PBE0-D3(BJ)/SMD//B3LYP-D4 gives Hf–N bond cleavage in HfF<sub>3</sub>-NH<sub>2</sub> (a cluster model of an oxidized hafnium nitride surface) by H<sub>3</sub>PO<sub>4</sub> in aqueous solution (microsolvated by 3 extra waters, 1 mol/L etchant, metal binds the entering ligand first) (remark: this method missed its lab check; the metal has fewer neighbors than in many solids, so may react far more easily than its film; the metal may hold too few waters; ωB97M-V's barriers on metals are below measured ones) a Gibbs energy barrier at 25 °C (largest rise from the reactants or any minimum reached first) of 55.5 kJ/mol and a log10 of the Eyring rate per bond in s⁻¹ (25 °C, 1 mol/L of etchant) of 3.1. HSE06 on r2SCAN geometries gives an O atom (bonded to 2 In and 1 Ga; 2.72 Å from the defect) at an O vacancy (charge +2; the missing O was bonded to 1 In and 2 Ga; nearest metals Ga at 1.8 Å, In at 1.9 Å, Ga at 2.9 Å, Ga at 3.2 Å and In at 3.7 Å) in amorphous InGaO_x (In/Ga = 1/1) (remark: such values missed their lab check; a learned potential made the glass) a quadrupole coupling C_Q of ¹⁷O of 5.71 MHz. RPBE predicts that diffusion of the interstitial F along the coincidence interface of RuAl(110) with Ti-terminated TiN(111) (periodic interface cell with 13:21 surface cells, 11.3° between the lattices, TiN strain 1.7% × -1.2%) (remark: the same calculation in r2SCAN missed its lab check; an idealized interface) has a segregation energy from the same defect in bulk RuAl (negative if bound) of -2.95 eV. rev-vdW-DF2 predicts that RuHCl(CO)3 adsorbed on Al/Ru-terminated RuAl(110) has a net Bader charge on the adsorbate of -2.35 e, a work function change on adsorption (one adsorbate per 1.01 nm²) of 0.71 eV and a highest harmonic wavenumber of the adsorbate of 1936 cm-1. r2SCAN+rVV10 predicts that an adsorbed W monomer on a pseudomorphic Cu double layer on Ir(111) (remark: the adatom is metastable, as it's lower once it enters or rearranges the surface; it's partly embedded in the top layer; functionals disagree on its spin; the added element's arrangement is assumed) has a distance to the nearest Cu atom (at its lowest site) of 2.36 Å, a height above the clean surface's outermost atom (at its lowest site) of 0.87 Å, a Bader charge (at its lowest site) of 0.41 e and a magnitude of its Hirshfeld spin moment (at its lowest site) of 2.03 μB. PBEsol predicts that the band of the C-O stretch of CO bonded to W (the higher in wavenumber of 2 such; one mode per cell) at the reacting site before the step W(CO)5* → W(CO)4* + CO* (earlier: W(CO)6 dissociates at its bond to CO) on pristine Ru(0001) slab (slab model with a cell area of 1.0 nm²) (remark: such values missed their lab check in r2SCAN+rVV10) has a harmonic wavenumber of 2068 cm-1. r2SCAN on HSE06 geometries predicts that Cr on Ti's site in tetragonal SrTiO3 in I4/mcm (charge +1, spin 1/2, about C1 symmetry, nucleus: Ti with 6 O at 1.83 to 2.09 Å, 3.94 Å from the atom with the most spin) (remark: not checked against measurements; some of the distortion may be the host's own; the sign means little, as η is near 1) has a quadrupole coupling eQVzz/h of ⁴⁷Ti of -3.15 MHz. r2SCAN with HSE06 band edges predicts that interstitial C in luzonite Ga3AlAs4 in P-43m (an ordered alloy) (remark: a lower state may be missing) has a transition level above valence band (+1/0) of 0.35 eV, a transition level below conduction band (+1/0) of 1.32 eV, a transition level above valence band (0/-1) of 1.02 eV and a transition level below conduction band (0/-1) of 0.65 eV. PBEsol on HSE06 geometries predicts that the aluminum–boron complex (Al<sub>Si</sub>–B<sub>C</sub>) in 4H-SiC (4H polytype, charge -1, spin 1/2, on the hexagonal site of Si and the quasi-cubic site of C, about Cs symmetry, nucleus: C with 4 Si at 1.87 to 1.91 Å, 2.98 Å from the atom with the most spin, mean of 2 alike) has an isotropic ¹³C hyperfine coupling a of 12.9 MHz, an axial ¹³C hyperfine coupling b (A∥ = a + 2b) of 5.90 MHz and a net spin on the atom (in its Voronoi cell) of 0.056 electrons. r²SCAN predicts that an O atom (bonded to 3 Ga at 1.84 to 2.22 Å) in amorphous GaZnO_x (Ga/Zn = 2/1) (defect-free, melt-quenched sample 3) (remark: such values missed their lab check; a learned potential made the glass) has a quadrupole coupling C_Q of ¹⁷O of 5.73 MHz and a field-gradient asymmetry η of 0.73. RPBE ΔSCF on r2SCAN+rVV10 geometries predicts that a C atom (in C11H10Co2O5; bonded to O and Co, and to Co of the surface) of the adsorbed product of the step CCTBA → CO* + C11H10Co2O5* (CCTBA dissociates at its Co-C bond) on pristine cobalt (0001) substrate (surface coverage 1.19 nm⁻²) (remark: its lab check passed, but had no case like this; the product may have lower forms) has a core-level C 1s binding energy (from the Fermi level, calibrated to one measured line) of 285.51 eV. r²SCAN predicts that Mo substituting for Si at the coincidence interface of tetragonal WSi<sub>2</sub>(110) with Ti-terminated TiN(111) (solute replacing the most compressed Si atom, one per 0.71 nm², 4:9 surface-cell coincidence, 0.2° rotation, strain on TiN 1.2% and 0.4%) (remark: not checked against measurements; an idealized interface, with no sites tried inside the TiN) has a segregation energy from a substitutional site in bulk WSi2 (negative if bound) of -1.16 eV. ωB97X-D3(BJ) gives the gas-phase adduct of RuF₅ with H₂O₂ preceding protonolysis to Ru(OOH)F₄ and HF (S = 3/2) a H-F distance (bond that the reaction forms) of 1.07 Å and a H-F Mayer bond order (bond that the reaction forms) of 0.63. r²SCAN predicts that substitutional yttrium on the silicon site (Y<sub>Si</sub>) in tungsten silicide WSi<sub>2</sub> in I4/mmm (rich limits from the elemental reference phases or the onset of spontaneous vacancy formation, neglecting secondary compound phases) (remark: not checked against measurements; may not be converged with the cell's size) has a solution energy (W-rich, Y from bulk Y) of 3.11 eV and a solution energy (Si-rich, Y from bulk Y) of 3.57 eV. r²SCAN predicts that an O atom (neighbours Ga at 1.86 Å (which has 4 O), Ga at 1.95 Å (5 O), Ga at 2.15 Å (5 O); 2.62 Å from the defect) at an O vacancy with one H 3.0 Å away (charge 0; as H on metal; the missing O was bonded to 3 Ga; the metals nearest to the vacant site are Ga at 1.2 Å, Ga at 1.8 Å, Ga at 2.5 Å, Ga at 3.1 Å and Ga at 3.2 Å) in amorphous Ga2O3 (remark: not checked against measurements; a learned potential made the glass; this form is never the stable one in HSE06) has an isotropic ¹⁷O hyperfine coupling of -48.1 MHz, a principal ¹⁷O hyperfine value (smallest in size) of -33.3 MHz, a principal ¹⁷O hyperfine value (middle in size) of -33.7 MHz and a principal ¹⁷O hyperfine value (largest in size) of -77.4 MHz. HSE06 predicts that the manganese–fluorine complex (Mn<sub>Ga</sub>–F<sub>i</sub>) in wurtzite GaN (ground-state structure at each charge state q) (remark: not checked against measurements) has a change in formation energy at a hydrostatic volume change of -1.5% (charge +1, Fermi level at the valence band top) of 115 meV, a change in formation energy at a hydrostatic volume change of +1.5% (charge +1, Fermi level at the valence band top) of -113 meV, a change in formation energy at -2% biaxial strain in the (001) plane (charge +1, Fermi level at the valence band top) of 316 meV, a change in formation energy at +2% biaxial strain in the (001) plane (charge +1, Fermi level at the valence band top) of -186 meV, a change in formation energy at -1% strain under uniaxial stress along [100] in the most favourable orientation (charge +1, Fermi level at the valence band top) of 80 meV and a change in formation energy at +1% strain under uniaxial stress along [100] in the most favourable orientation (charge +1, Fermi level at the valence band top) of -23 meV. TASK predicts that a substitutional As at the Si dangling-bond position (2 Si + 1 O back bonds) near HfO<sub>2</sub>/Si(001) (d = 0.5 Å into Si, interface 1: upper Si(001)/HfO<sub>2</sub>) (remark: one site in one model; shallow levels aren't counted) has a stable charge with the Fermi level at the VBM of Si of 0.00 e and a stable charge with the Fermi level at the CBM of Si of -2 e. PBEsol on HSE06 geometries predicts that substitutional iridium on the zirconium site (Ir<sub>Zr</sub>) in m-ZrO<sub>2</sub> (charge +3, spin 2, about C1 symmetry, nucleus: O with 1 Ir at 1.98 Å and 3 Zr at 2.21 to 2.46 Å, 1.98 Å from the atom with the most spin) (remark: not a gapped ground state in this method) has an isotropic ¹⁷O hyperfine coupling a of -2.07 MHz, an axial ¹⁷O hyperfine coupling b (A∥ = a + 2b) of -2.93 MHz, a quadrupole coupling eQVzz/h of ¹⁷O of -4.07 MHz and a net spin on the atom (in its Voronoi cell) of 0.157 electrons. PBE0-D3(BJ)/SMD//B3LYP-D4 predicts that the aqueous cleavage of the Si-O bond of Si(C<sub>6</sub>H<sub>5</sub>)(OH)<sub>2</sub>-OSiH<sub>3</sub> (a cluster model of a low-k film or a silane's monolayer) by HF with H<sub>3</sub>O⁺ (1 M pre-complexed etchant, +3 explicit H2O, associative route) (remark: this method missed its lab check; the change with temperature is unreliable) has a log10 of the Eyring rate per bond in s⁻¹ (80 °C, 1 mol/L of preassociated etchant) of 2.9. ωB97X-D3(BJ) predicts that the transition state of the gas-phase protolysis SiH2(N(CH3)2)(NH2) + NH3 → SiH(N(CH3)2)(NH2)2 + H2 (singlet path) has a H-H distance (forming bond) of 1.10 Å and a H-H Mayer bond order (forming bond) of 0.45. r²SCAN predicts that vacancy-compensated Ca-doped Pca2₁ Hf<sub>0.5</sub>Zr<sub>0.5</sub>O<sub>2</sub>, Ca on 6.25% of cation sites and vacancies on 3.12% of O sites (0% biaxial strain relative to the polar phase's (001) plane, lowest-energy orientation for this phase, one Hf<sub>15</sub>Zr<sub>15</sub>Ca<sub>2</sub>O<sub>62</sub> SQS cell) (remark: not checked against measurements) has a shortest edge of the pseudocubic cell of 5.056 Å, a middle edge of the pseudocubic cell of 5.118 Å and a longest edge of the pseudocubic cell of 5.272 Å. PBEsol ΔSCF on r2SCAN+rVV10 geometries gives a Cl atom (in Cl3Ti; bonded to Ti, and to 2 Y of the surface; one of 2 alike) of the adsorbed product of the step O-H* + TiCl4 → O-TiCl3* + HCl on hydroxylated bixbyite Y<sub>2</sub>O<sub>3</sub>(111) substrate with 3.1 × 10¹⁴ bridging OH groups/cm² (surface coverage 0.52 nm⁻²) (remark: its lab check passed, but had no case like this; the product may have lower forms) a core-level Cl 2p3/2 binding energy (from the vacuum level of the adsorbate-free surface, calibrated to one measured line) of 202.74 eV. r²SCAN predicts that vacancy-mediated chromium diffusion in molybdenum silicide MoSi<sub>2</sub> in I4/mmm (replacing molybdenum, with a molybdenum-site vacancy as its partner) (remark: this method missed its lab check; may not be converged with the cell's size; an upper bound) has an activation energy of diffusion at a fixed vacancy concentration of 6.34 eV. HSE06 predicts that interstitial O near the interface of SiO2 on the polar faces of GaN (0.1 Å into the GaN from interface 1, the Ga face, (0001), of GaN against SiO2, bonded to 2 Si at charge 0, bonded to 2 Ga at charge -2, Fermi level at the VBM of GaN, against O2 molecules) (remark: one site in one model; the defect moves or rebonds away from this site; not checked against measurements) has a formation energy (charge 0) of 0.19 eV.